First-principles data

tetragonal Np$_{2}$Rh$_{2}$Sn in P4/mbm by PET-OMat-S (machine-learned potential) → lowest zone-center optical phonon frequency (negative if imaginary) 62.96 cm⁻¹
tetragonal CaPt$_{2}$GaPb in P4/nmm by DFT (PBEsol) → lowest zone-center optical phonon frequency (negative if imaginary) 35.08 cm⁻¹
orthorhombic aluminum orthoniobate in P2$_{1}$2$_{1}$2, (100) in-plane biaxial strain of -1% by DFT (PBEsol) → lowest zone-center optical phonon frequency (negative if imaginary) 132.7 cm⁻¹, mean high-frequency relative permittivity 5.529, mean long-wavelength refractive index 2.351
hexagonal HfTaAl in P6$_{3}$/mmc by hybrid DFT (HSE06) → lowest zone-center optical phonon frequency (negative if imaginary) 81.49 cm⁻¹
tetragonal Pd$_{2}$InSn in P4/mmm by hybrid DFT (HSE06) → lowest zone-center optical phonon frequency (negative if imaginary) 20.39 cm⁻¹
NiGaGe2O6 in R3 by CHGNet 0.3.0 (machine-learned potential) → lowest zone-center optical phonon frequency (negative if imaginary) 128.9 cm⁻¹
orthorhombic Pd$_{4}$Cu$_{5}$ in Immm by DFT (PBEsol) → lowest zone-center optical phonon frequency (negative if imaginary) 23.69 cm⁻¹
MgPt2 in Pnma by DFT (PBEsol) → lowest zone-center optical phonon frequency (negative if imaginary) 62.96 cm⁻¹
orthorhombic La$_{3}$Rh$_{4}$Ga$_{4}$ in Immm by PET-OMAD-S (machine-learned potential) (remark: doubtful: it relaxed to a cell whose proportions differ from the given one's by over 8%) → lowest zone-center optical phonon frequency (negative if imaginary) -38.63 cm⁻¹
trigonal Al$_{2}$B$_{2}$P$_{3}$Sb in P3m1 by PET-OMAD-S (machine-learned potential) → lowest zone-center optical phonon frequency (negative if imaginary) 19.28 cm⁻¹
ZrHfSnS6 in P3m1 by rev-vdW-DF2 → lowest zone-center optical phonon frequency (negative if imaginary) 20.46 cm⁻¹
hexagonal ScPdGa in P6$_{3}$/mmc by DFT (PBEsol) → lowest zone-center optical phonon frequency (negative if imaginary) 68.73 cm⁻¹
orthorhombic Co$_{3}$In$_{2}$B$_{2}$ in Cmmm by DFT (r2SCAN) (remark: doubtful) → lowest zone-center optical phonon frequency (negative if imaginary) 48.22 cm⁻¹
UH2O4 in Cmce, +3% biaxial strain in the (100) plane by r²SCAN+D3(BJ) → lowest zone-center optical phonon frequency (negative if imaginary) 48.51 cm⁻¹, mean high-frequency relative permittivity 3.705, mean long-wavelength refractive index 1.925 [measured: unstrained UH2O4 (β, Pbca): refractive index 1.745 (at 589 nm, middle principal value)]
triclinic C$_{20}$H$_{20}$S$_{2}$ in P$\bar{1}$ by HSE06+D3(BJ) → lowest zone-center optical phonon frequency (negative if imaginary) 41.18 cm⁻¹
orthorhombic Ag$_{2}$SbAsSe$_{4}$ in Imma by PET-MAD-S 1.6 (machine-learned potential) → lowest zone-center optical phonon frequency (negative if imaginary) -73.51 cm⁻¹
tetragonal NiW$_{8}$ in I4/mmm by EAM (force field) → lowest zone-center optical phonon frequency (negative if imaginary) 107.2 cm⁻¹
cubic perovskite barium metasilicate by SevenNet-l3i5+D3(BJ) (machine-learned potential) → lowest zone-center optical phonon frequency (negative if imaginary) -228.4 cm⁻¹
trigonal SrAlGeH in P3m1 by DFT (LDA) → lowest zone-center optical phonon frequency (negative if imaginary) 124.6 cm⁻¹
orthorhombic La$_{4}$RhLi$_{3}$ in Pmm2 by DFT (PBEsol) → lowest zone-center optical phonon frequency (negative if imaginary) 23.02 cm⁻¹
TlLiZnS2 in I-4m2 by DFT (PBEsol) → lowest zone-center optical phonon frequency (negative if imaginary) 23.41 cm⁻¹, mean high-frequency relative permittivity 7.504, mean long-wavelength refractive index 2.739
tetragonal Fe$_{4}$CoPt$_{3}$ in P4/mmm by EAM (force field) → lowest zone-center optical phonon frequency (negative if imaginary) 55.42 cm⁻¹
cubic GaCdBi$_{2}$ in Fm$\bar{3}$m by DFT (PBEsol) → lowest zone-center optical phonon frequency (negative if imaginary) 63.91 cm⁻¹
tetragonal MnV$_{5}$Cr$_{2}$ in I4/mmm by hybrid DFT (HSE06) → lowest zone-center optical phonon frequency (negative if imaginary) 179.2 cm⁻¹